First-principles data

Compound & Space group & Functional & Remark & Calculated band-gap energy [eV] \\
\hline
Ba2OsAlO6 & Fm-3m & DFT-HSE06 & not the ground state & 1.76 \\
Ti2Ni2GeSi & Pmn21 & vdW-DF-C09 & - & 0.00 \\